At the r2SCAN level, TaLiO2 (space group P-6m2, no. 187) shows a density of 9.065 g/cm³, a mean distance to the nearest neighbour of 2.066 Å, a lattice constant a of 2.859 Å and a lattice constant c of 22.77 Å. According to r2SCAN, GaPdCr6 (space group Pm-3, no. 200) (remark: doubtful) has a density of 8.429 g/cm³ and a mean distance to the nearest neighbour of 2.254 Å. At the PBEsol level, HgSn3STe3 (space group R3m, no. 160) shows a density of 7.217 g/cm³, a mean distance to the nearest neighbour of 2.999 Å, a lattice constant a of 4.338 Å, a lattice constant c of 41.16 Å and a mean distance from the Sn site to its 6 nearest neighbours of 3.038 Å. At the r2SCAN level, In2Ni12VTa (space group I4/mmm, no. 139) shows a density of 10.06 g/cm³, a mean distance to the nearest neighbour of 2.501 Å, a lattice constant a of 5.153 Å, a lattice constant c of 14.49 Å and a mean distance from the Ta site to its 12 nearest neighbours of 2.545 Å.